AlInP2 [P-4m2] | PW91 (remark: doubtful: it includes the strain energy of another functional's geometry) | mixing enthalpy with respect to F-43m InP and F-43m AlP: 14.99 meV atom⁻¹